Computed values

Compound, Symmetry, Functional, Remark, Mixing energy relative to LaAgO and LuAgO in the P4/nmm structure [meV per atom]
Ag4LuLa3O4, "I4mm, No. 107", PBEsol, doubtful: the cell and its end members may not have kept one structure, 7.641